Calculated properties

According to transition-state theory on optB88-vdW//r2SCAN+rVV10 (no better than guessing on published processes), the initial uptake of bis(cyclopentadienyl)dihydridomolybdenum after the inhibitor butanethiol (100 Pa; a layer with a one-molecule gap in each cell wherever it stays) on bare TiN(100) versus amorphous SiO2 with 4.1 OH per nm² (precursor at 10 Pa) (remark: r2SCAN+rVV10 missed its lab check on sticking probabilities; first steps on ideal surfaces, not a film's selectivity; one patch of a glass that a learned potential made; the limits are for a further step that takes 1 s or no time; the slab has a lower form; this approach missed its lab check on selectivity; uptake on SiO2 may be too high; uptake on TiN(100) is rough) has a log₁₀ of uptake rate on TiN(100) over SiO₂ (lower limit, 150 °C) of -39.3, a log₁₀ of uptake rate on TiN(100) over SiO₂ (lower limit, 250 °C) of -31.5, a log₁₀ of uptake rate on TiN(100) over SiO₂ (lower limit, 350 °C) of -24.8, an upper limit of the base-10 logarithm of the uptake rate on TiN(100) relative to SiO₂ at 150 °C of -27.7, an upper limit of the base-10 logarithm of the uptake rate on TiN(100) relative to SiO₂ at 250 °C of -22.5 and an upper limit of the base-10 logarithm of the uptake rate on TiN(100) relative to SiO₂ at 350 °C of -19.0.